formula & space group & case & theory & remark & result \\
\hline
rock-salt calcium selenide (001) surface & Fm-3m, No. 225 & thickness t = 8.9 Å & HSE06@PBE & - & ionisation energy 5.38 eV \\
InGaSe2 & C2/m, No. 12 & - & PET-OMat-S+D3(BJ) (machine-learned potential) & without LO-TO splitting & maximum zone-center phonon frequency (no LO-TO splitting) 253 cm-1 \\